Simulation summary

(101) surface of α-cristobalite SiO2 with 4.9 Q³ silanols/nm², band of the O-H stretch of weakly hydrogen-bonded OH bonded to Si (the lower in wavenumber of 2 such; one mode per cell) at the reacting site after the step O-SiMe3* + ZnEt2 → O-ZnEt* + SiMe3Et (earlier: SiMe3(NMe2) binds at O-H and loses NMe2 as HNMe2), A_cell = 1.6 nm² | r2SCAN+rVV10 (remark: such values missed their lab check in r2SCAN+rVV10; the product may have lower forms; rough for a hydrogen-bonded group) | anharmonic wavenumber ν̃_anh (Morse approximation) 3471 cm⁻¹